{"compound": "Ga7InS3Se5", "space_group": "P3m1", "system": "-1.5% biaxial strain in the (0001) plane", "method": "rev-vdW-DF2", "atomic volume [A^3/atom]": 23.8}
{"compound": "W2Mo2P5As3", "space_group": "Cm", "method": "SCAN", "remark": "doubtful: it includes the strain energy of another functional's geometry", "enthalpy of formation [eV atom⁻¹]": -0.29}